{"compound": "initially bare α-quartz SiO2(0001), closed by siloxane bridges, then modified (added HF: 4.9 per nm²)", "system": "recoil ejection of Si(OH)2 from the surface, kick along the outward normal to the group Si(OH)2 as a whole, which has 2 Si-O bonds to the surface and whose Si lies 1.32 Å below the highest atom, 1.44 nm² cell at 0 K", "method": "r2SCAN", "remark": "on a coarse k-mesh that may miss the band edges", "computed band-gap energy of the slab before the impulse is applied [eV]": 6.51}
{"compound": "bare p(2×2) buckled-dimer (100) surface of silicon modified by adding 6.8 HF per square nanometer", "system": "recoil ejection of H from the surface, T = 0 K, cell area A = 1.18 nm², outward recoil ⊥ surface, H bound to 1 surface Si, height −1.88 Å relative to the topmost atom", "method": "r2SCAN", "remark": "on a coarse k-mesh that may miss the band edges", "computed band-gap energy of the slab before the impulse is applied [eV]": 1.91}
{"compound": "HfS2", "space_group": "P-3m1", "system": "(10-10) surface, 1T polytype, 15.7 Å slab, with a stepped cut in a cell of 3.63 × 11.75 Å", "method": "r²SCAN+rVV10", "remark": "may depend on the slab's thickness; on a k-mesh that may miss the band edges", "computed slab band gap including surface states [eV]": 1.61}